Computed values

Compound & Symmetry & Case & Functional & Remark & Surface energy γ [J/m²] \\
\hline
Bi2BaS4(31-2) slab & C2/c & - & r²SCAN & - & 0.18 \\
Zr5Sc3Li2N9(001) slab & P2/m & - & r²SCAN & - & 0.51 \\
germanium antimonide (GeSb) & R-3m & (0001) slab & r²SCAN & - & 0.20 \\
Nb36O37(110) slab & Cmmm & - & r²SCAN & - & 2.06 \\
BiOsSe & P21/c & (100) surface & r²SCAN & - & 1.08 \\
SmNiSn & Pnma & (201) surface, no spin & r²SCAN & - & 1.21 \\
Sr2LaN2Cl & P-3m1 & (01-12) surface & r²SCAN & - & 0.50 \\
ZnGa2Cl4 & P21/c & (30-1) surface & r²SCAN+rVV10 & perhaps lowered by a distortion & 0.16 \\
CuLa2Te(10-17) slab & R-3m & - & r²SCAN & - & 0.74 \\
Cs2Rb2NaSnWO3F9 & R3m & (0001) surface & r²SCAN & - & 0.26 \\
Co2WTi3O(311) slab & Fd-3m & - & r²SCAN & - & 2.70 \\
Fe2O(NO3)4 & C2 & (110) surface & r²SCAN+U+rVV10 & - & 0.18 \\
Ba16SrV7I48 & P-1 & (001) surface & r²SCAN+U+rVV10 & - & 0.41 \\
Nb3Mo2Si3C & P63/mcm & (11-20) surface & r²SCAN & - & 2.36 \\
Ti3VIr2O & Fd-3m & (110) surface & GGA-PBEsol & - & 2.49 \\
Bi4GeS7(0001) slab & P-3m1 & - & r²SCAN+rVV10 & - & 0.14 \\